When SrIr4Ga6 (P-6m2) is calculated with r²SCAN, the electric field gradient V_zz at Sr is -4.44 ×10²¹ V/m², the asymmetry parameter η of the Sr EFG tensor is 0.00, the unsigned quadrupole coupling constant (QCC) of Sr is 32.7 MHz and the highest NQR transition frequency for Sr is 5.46 MHz.

We ran r²SCAN on LaHfTaIr2 (I-4m2) and found that its average Bader volume per La atom is 22.2 Å^3, its average Bader volume per Hf atom is 14.3 Å^3, its average Bader volume per Ta atom is 16.5 Å^3 and its average Bader volume per Ir atom is 27.8 Å^3.

When Ca2Ta2O6F (Fd-3m) is calculated with r²SCAN, the electric field gradient V_zz at F is 0.00 ×10²¹ V/m².

We ran r²SCAN on PuOsB4 (Cmmm) and found that its Pu 6d orbital occupancy per atom is 2.4, its DOS-weighted average of E − E_F over occupied Pu 6d states is -4.91 eV, its Pu 5f orbital occupancy per atom is 5.3, its DOS-weighted average of E − E_F over occupied Pu 5f states is -1.10 eV, its Os 5d orbital occupancy per atom is 6.6 and its DOS-weighted average of E − E_F over occupied Os 5d states is -3.65 eV.